{"formula": "Sr2NbTiO6", "sg": "P4/mmm", "case": "+1.5% biaxial strain in the (001) plane", "xc": "PET-OMAD-S (machine-learned potential)", "cell volume per atom [A^3/atom]": 12.7}
{"formula": "HfSn2SiO8", "sg": "Cmm2", "case": "-0.75% uniaxial strain along [010]", "xc": "HSE06@PBE", "calculated band-gap energy [eV]": 3.85}
{"formula": "PdCo", "sg": "R-3m", "case": "-1.5% biaxial strain in the (0001) plane", "xc": "PBEsol", "remark": "not the ground state", "relative change in the (0001) interplanar spacing [%]": 1.120}
{"formula": "MoSTe", "case": "free-standing 2D crystal, +1% uniaxial strain along a shortest lattice vector", "xc": "r²SCAN", "calculated smallest direct gap [eV]": 1.429}
{"formula": "Ta3VO10", "sg": "Pm", "xc": "PBEsol", "remark": "doubtful", "CBM effective mass [mₑ]": 2.40}
{"formula": "Ga2AlN3", "sg": "Immm", "case": "+1% uniaxial strain along [001]", "xc": "r²SCAN", "CBM effective mass [mₑ]": 0.30}
{"formula": "LiCo2S2O2", "sg": "Cm", "xc": "PBEsol", "shortest S–X distance (X in the first shell) [Å]": 2.170, "maximum first-shell S–neighbour separation r_max [Å]": 2.399}
{"formula": "TaSbO5", "sg": "P2/m", "xc": "PBEsol", "cell volume per atom [A^3/atom]": 13.7}
{"formula": "Mg2CdZn3O6", "sg": "Pmmm", "xc": "PET-OMat-S (machine-learned potential)", "cell volume per atom [A^3/atom]": 10.7}
{"formula": "Al2AsN", "sg": "P4/mmm", "xc": "PET-MAD-S 1.6 (machine-learned potential)", "cell volume per atom [A^3/atom]": 13.6}
{"formula": "Cr4ZnSnC2", "sg": "P-6m2", "xc": "LDA", "DOS within ~0.2 eV of EF [states/eV per atom]": 0.878, "spin polarisation near the Fermi level [%]": -2.74, "largest local spin magnetic moment μ_spin [μ_B]": 0.920}
{"formula": "SrSnSe3", "sg": "Pnma", "xc": "r²SCAN", "remark": "doubtful: it includes the strain energy of another functional's geometry", "formation enthalpy [eV/atom]": -1.11}